Co3 Ge2 Ni2 Si3 (space group #65) by r2SCAN+rVV10 → net spin moment 0.26 Bohr magnetons per atom
cadmium manganese oxide Cd2MnO4 (space group #69), pressurized to 2.5 GPa by PBEsol → net spin moment 0.00 Bohr magnetons per atom